First-principles data

Sc2O3 in the amorphous state, one Ne atom, at one cell's bottleneck, in a ring of 5 Sc and 5 O atoms, centred 1.52 Å from the nearest atom of the undisturbed glass, closest contact Ne to Sc 2.18 Å, at the transition state / r²SCAN+rVV10 (remark: a learned potential made the glass; bonds of the glass change; one of the path's saddles is unconfirmed, so the barrier may be too low; a lower path may be missing) / Bader charge of Ne: -0.07 e / largest displacement of an atom of the glass: 1.38 Å / strain energy of the glass: 1.29 eV / strain energy that stays once the gas is removed: 0.44 eV